Calculated properties

Q: What does optB86b-vdW give for trigonal Nb3Si2Se6F6 (P321, #150)?
A: The density is 4.37 g/cm³, the energy relative to the most stable decomposition products is 85 meV per atom and the electronic density of states at the Fermi level N(EF) is 0.35 per eV per atom.

In the lab, SiC (P63mc) shows a density of 3.21 g/cm³ (4H). In the lab, SiC (phase not stated) shows a cohesive energy of 1185 kJ/mol, or 6.141 eV per atom.
Task: estimate the r2SCAN+rVV10 result for 4H-SiC.
Answer: density 3.23 g/cm³, energy relative to the most stable decomposition products -323 meV per atom and energy of cohesion 6.59 eV per atom